(2×1)-reconstructed Si(100) carrying one F on every dimer atom, etch step (*Si)GeF3 + HF(g) → *SiH + GeF4(g) (HF breaking the last Ge-Si back bond; once the site has reacted with 2 F2; Ge in place of the reacting Si atom), 1.18 nm² slab cell by rev-vdW-DF2//r²SCAN+rVV10 (remark: not checked against measurements) -> reactant adsorption energy before reaction (negative means binding) -0.32 eV, reaction energy ΔE = E(separated products) − E(separated reactants) 0.09 eV, energy of the adsorbed product state with respect to the separated reactants -0.25 eV, energy of the desorbed gaseous product relative to its adsorbed state 0.34 eV
Si0.5Ge0.5(100)-(2×1), with one H on each dimer atom, etch step (*Ge)(*GeH)(*Si)Si(OH) + H2O(g) → (*GeH)(*Si)Si(OH)2 + *GeH (H2O breaking the Si-Ge back bond), at the Si that starts bonded to O at 1.66, Si at 2.36, Ge at 2.40 and Ge at 2.47 Å, whose 2.40 Å bond breaks, 1.22 nm² cell by r²SCAN+rVV10 (remark: not checked against measurements; one random arrangement of the alloy) -> E_ads of the reactant (negative if bound) -0.53 eV, E_rxn (product minus isolated reactants) -0.22 eV, energy change on forming the product from the separated reactants at the most favourable site identified -0.27 eV
(101)-oriented α-cristobalite SiO₂ with 4.9 single surface silanol groups per square nanometer, etch step (*O)3SiCl + H2O(g) → (*O)3Si(OH) + HCl(g) (H2O replacing Cl), A_cell = 1.63 nm² by RPBE//r²SCAN+rVV10 (remark: not checked against measurements) -> E_ads of the reactant (negative if bound) -0.40 eV, reaction energy ΔEr (free reactants → free products) -0.14 eV, energy change on forming the adsorbed products from the separated reactants -0.28 eV, energy required to desorb the volatile reaction product 0.14 eV
Ge(100)-(2×1), with one H on each dimer atom, reaction Ge-H* + HfCl4 → Ge-HfCl3* + HCl (ligand exchange on a hydrogen-ended surface), 1.28 nm² cell by r²SCAN+rVV10 (remark: not checked against measurements) -> reactant adsorption energy (negative if bound) -0.56 eV, net reaction energy including product desorption, from separated reactants to separated products 1.15 eV, pre-desorption reaction energy, from separated reactants to adsorbed products 0.72 eV, energy needed to release the adsorbed product into the gas phase 0.43 eV